{"compound": "an O vacancy with added N near the interface of amorphous SiO2 on amorphous InGaZnO4 (model 2)", "system": "1.3 Å into the amorphous InGaZnO4 from interface 2", "method": "HSE06", "remark": "one site in one model; a lower structure may be missing; the defect moves or rebonds away from this site; includes a wider rearrangement of the stack; not checked against measurements", "binding energy (positive if bound) relative to a free N atom (charge +2 before and after) [eV]": 2.61}